Simulation summary

Q: What does r2SCAN+rVV10 give for rhombohedral Cs₃Te₈ThY₃ [#166]?
A: The atomic volume is 41.4 Å³/atom.

Q: What does r2SCAN give for cubic Ca₃NSn [#221]?
A: The atomic volume is 23.3 Å³/atom.

Task: estimate the r2SCAN+rVV10 result for monoclinic AuBr₂CsI₂ [#14].
Answer: atomic volume 37.8 Å³/atom

Task: estimate the r2SCAN result for tetragonal Ir₄YZn₈ [#139].
Answer: atomic volume 15.5 Å³/atom